crystal  space group  case  functional  remark  result
TiTa₂WN₄(112̄0) surface  P3m1, #156  4.3 Å slab  hybrid DFT (HSE06)  -  N(E) within ~0.2 eV of EF 0.545 states/eV per atom
Zr₂WTiTe₈  C2/m, #12  two-dimensional (2D) nanosheet, 2 ML  MS-B86bl  -  N(E) within ~0.2 eV of EF 0.580 states/eV per atom
Mg6AuZn  I4/mmm  (100) surface, 6.8 Å film  DFT (r2SCAN)  -  N(E) within ~0.2 eV of EF 0.358 states/eV per atom
Sc3Rh2Ag  P4/mmm  (110) surface, 9.0 Å film  BEEF-vdW  -  N(E) within ~0.2 eV of EF 0.707 states/eV per atom
PdZrWSe6  Cm  -  rVV10  -  N(E) within ~0.2 eV of EF 0.259 states/eV per atom; G_Hill 17.33 GPa; Hill Young's modulus EH 45.69 GPa; Hill-averaged Poisson ratio 0.319
Ca₃Sn(0001) surface  P6₃/m, #176  11.0 Å slab  r2SCAN+D3(BJ)  -  N(E) within ~0.2 eV of EF 0.635 states/eV per atom
Nb₃W₄Mo(110) surface  P4mm, #99  11.2 Å slab  hybrid DFT (HSE06)  -  N(E) within ~0.2 eV of EF 0.575 states/eV per atom
Nb₂Ti₃C₅(100) surface  C2/m, #12  8.9 Å slab  r2SCAN+D3(BJ)-ATM  -  N(E) within ~0.2 eV of EF 0.319 states/eV per atom
YbCu₂Si₂  -  (100)-oriented film, slab thickness of about 8 Å  hybrid DFT (HSE06)  -  N(E) within ~0.2 eV of EF 0.289 states/eV per atom
Bi₂AsS(112̄0) surface  R3̄m, #166  6.0 Å slab  DFT-LDA  doubtful  N(E) within ~0.2 eV of EF 0.472 states/eV per atom
ZrMo₃C₂N₂(010) surface  C2/m, #12  7.4 Å slab  hybrid DFT (HSE06)  -  N(E) within ~0.2 eV of EF 0.272 states/eV per atom
Ti₃Mo₂(0001) surface  R3̄m, #166  4.6 Å slab  N12  -  N(E) within ~0.2 eV of EF 1.572 states/eV per atom
HfTiVSe6  Cm  sheet, 1 layer  HSE06+D3(BJ)  -  N(E) within ~0.2 eV of EF 0.168 states/eV per atom; spin polarisation in the vicinity of the Fermi level 33.22 %; maximum site-projected spin moment 1.718 Bohr magnetons
Rh3Al  I4/mmm  -  DFT (PBEsol)  -  N(E) within ~0.2 eV of EF 0.846 states/eV per atom; Fermi velocity averaged over the Fermi surface 2.217 10⁵ m/s
IrRhIn₂  Fm3̄m, #225  -  r2SCAN-L  -  N(E) within ~0.2 eV of EF 0.570 states/eV per atom; Fermi velocity averaged over the Fermi surface 3.982 10⁵ m/s
Ag2CuAl2  R3m  (11-20) surface, 8.6 Å film  hybrid DFT (HSE06)  -  N(E) within ~0.2 eV of EF 0.278 states/eV per atom
MgMnAu₂  -  (110)-oriented film, slab thickness of about 9 Å  N12  -  N(E) within ~0.2 eV of EF 0.586 states/eV per atom; spin polarisation in the vicinity of the Fermi level -38.64 %; maximum site-projected spin moment 3.783 Bohr magnetons
HfTaCN(112̄0) surface  P3m1, #156  4.6 Å slab  r2SCAN+D3(BJ)  -  N(E) within ~0.2 eV of EF 0.693 states/eV per atom
Ti₃MoC₃(001) surface  Cmcm, #63  4.3 Å slab  DFT-LDA  doubtful  N(E) within ~0.2 eV of EF 0.217 states/eV per atom
ZrTi₂WN₂  Amm2, #38  -  MS0  -  N(E) within ~0.2 eV of EF 0.527 states/eV per atom
Pd₅Ag  -  (010)-oriented film, about 12 Å thick, with gold in place of the outermost palladium  DFT (r2SCAN)  -  N(E) within ~0.2 eV of EF 0.950 states/eV per atom
AgCu₂Al(100) surface  Pmmn, #59  12.9 Å slab  HISS  -  N(E) within ~0.2 eV of EF 0.299 states/eV per atom
RuPtZnAl  F-43m  (110) surface, 12.7 Å film  DFT (r2SCAN)  doubtful  N(E) within ~0.2 eV of EF 0.470 states/eV per atom
Ta₆Cr₅Mn(001) surface  Immm, #71  13.0 Å slab  DFT (PBEsol)  -  N(E) within ~0.2 eV of EF 1.011 states/eV per atom